the reaction CH3CCCCH2* → CH3CCCCH* + H* on Mo(110)
functional: optB88-vdW//rev-vdW-DF2
remark: the same calculation in rev-vdW-DF2 missed its lab check
forward activation barrier from the adsorbed reactant: 0.53 eV

surface step Ru(CH$_{2}$C(CH)CH$_{2}$)(CO)$_{3}$* → Ru(CO)$_{3}$* + CH$_{2}$C(CH)CH$_{2}$* on the Ru(10-11) surface
functional: r²SCAN+rVV10//rev-vdW-DF2
remark: the same calculation in rev-vdW-DF2 missed its lab check; only an estimate, as no saddle converged
forward activation barrier from the adsorbed reactant: 0.42 eV